With LAK on r2SCAN geometries, we obtain for an O atom (bonded to 1 In, 1 Ga and 2 Zn; to 1 In, 1 Ga and 1 Zn without the defect; 3.09 Å from the defect) at interstitial H (charge -1; as a hydroxyl; nearest metals Ga at 2.5 Å, In at 2.6 Å, Zn at 2.8 Å, In at 3.0 Å and In at 3.1 Å) in amorphous InGaZnO4 of low density (5.24 g/cm³) (remark: such values missed their lab check; a learned potential made the glass; metals trap two of the electrons, and in HSE06 such forms are almost never as stable as charge +1) a C_Q(¹⁷O) of 3.44 MHz.

Calculations on Gd- and Ta-codoped o-HfO2 (Pca2₁), Gd at 12.5% and Ta at 12.5% of the cation sublattice (stress-free, one quasi-random Hf24Gd4Ta4O64 cell, single domain, axis 1 the long one and 3 along the polarization as counted from fluorite) with DFT (PBEsol) (remark: not checked against measurements) yield a stress-form piezoelectric constant (e33) of -1.58 C/m2, a stress-form piezoelectric constant (e31) of -1.81 C/m2, a stress-form piezoelectric constant (e32) of -1.49 C/m2, a stress-form piezoelectric constant (e15) of -0.26 C/m2 and a stress-form piezoelectric constant (e24) of 0.77 C/m2.

With transition-state theory on rev-vdW-DF2//r2SCAN+rVV10, we obtain for the reaction [C2H5O]* + HfCl4 → Cl* + [C2H5O]HfCl3 at a full inhibitor layer of ethanol (bound by EtOH + OH* → C2H5O* + H2O; 5.4 per nm²) on amorphous Al2O3 film surface with an areal OH density of 7.2/nm² (1.11 nm² cell, gas at 10 Pa) (remark: not checked against measurements; from a constrained structure, not a true saddle; one patch of a glass that a learned potential made; the slab has a lower form; with estimated vibrations) a log10 of net reaction events per site per second at 150 °C, disregarding competing reactions of 1.6, a log10 of net reaction events per site per second at 250 °C, disregarding competing reactions of 1.2 and a log10 of net reaction events per site per second at 350 °C, disregarding competing reactions of 1.1.

Calculations on an MFM capacitor at V = 0 (film: Pca21 Hf0.5Zr0.5O2 (001), both electrodes: W (110)) (8 cation planes thick, ordered alloy, bcc W strained to fit the film, abrupt single-domain model, polarization counted from cubic fluorite, with W in place of all the outermost cations and 1 O added for each outermost cation at its top interface, polarized away from the top interface) with RPBE on r2SCAN+rVV10 geometries (remark: not checked against measurements; the film became distorted at an interface) yield a Δ(E_CBM − E_F) at the top interface relative to the stoichiometric termination of 0.59 eV.

With r2SCAN+rVV10, we obtain for CH4 adsorbed on Ru(0001), with a full layer of H in fcc hollows (coverage 0.99 per nm², intact) a shortest nonbonded H···Ru distance between adsorbate H and surface Ru of 3.55 Å and a largest change in d(C–H) from the free to the adsorbed molecule of 0.002 Å.

With r2SCAN+rVV10, we obtain for MeNH2 adsorbed on Si(111), with one H on each top Si atom (coverage 0.87 per nm², intact) a surface deformation energy of 0.04 eV, an adsorbate strain energy (distortion/interaction analysis) of 0.00 eV, an interaction term of the adsorption energy, with adsorbate and surface in their deformed geometries of -0.26 eV and a nonlocal correlation contribution to the adsorption energy (dispersion) of -0.15 eV.

Calculations on α-cristobalite SiO2(101) with 4.9 Si-CH3 per nm² and adsorbed SiH2I2 (coverage 0.61 per nm², intact) with r2SCAN+rVV10 yield a shortest nonbonded I···H distance between adsorbate I and surface H of 3.06 Å, a largest change in d(I–Si) from the free to the adsorbed molecule of 0.008 Å and a largest change in d(Si–H) from the free to the adsorbed molecule of 0.001 Å.

Calculations on interstitial helium diffusion in TiN (titanium mononitride) (space group Fm-3m, No. 225) (at the highest saddle for diffusion in three dimensions, He next to 2 Ti and 2 N) with r2SCAN meta-GGA (remark: rough, from a coarse k-mesh) yield a relaxation volume ΔV_rel of 8.5 Å³.